Calculations on HfPtSe3Te (#6) with r²SCAN+D3(BJ) yield a density of states within about 0.4 eV of the Fermi level of 0.173 states/eV per atom.